{"formula": "ThSe", "sg": "Pm-3m", "case": "(110) surface, 15.3 Å film", "xc": "HSEsol", "work function [eV]": 2.24}